DFT results

[transition-state theory on r2SCAN+rVV10 (no better than guessing on published processes)] clean TiN(100) versus NH₂/NH-terminated amorphous Si₃N₄ (4.3 and 4.3 nm⁻², respectively), initial uptake of tricarbonyl(trimethylenemethane)ruthenium after the inhibitor hexafluoroacetylacetone (enol) (100 Pa; a full layer wherever it stays), precursor partial pressure 10 Pa (remark: this method missed its lab check on sticking probabilities; first steps on ideal surfaces, not a film's selectivity; one patch of a glass that a learned potential made; the slab has a lower form; this approach missed its lab check on selectivity; uptake on Si3N4 may be too low; uptake on TiN(100) may be too low): log₁₀(r(TiN(100))/r(Si₃N₄)), T = 150 °C = -21.2, log₁₀(r(TiN(100))/r(Si₃N₄)), T = 250 °C = -17.6, log₁₀(r(TiN(100))/r(Si₃N₄)), T = 350 °C = -15.1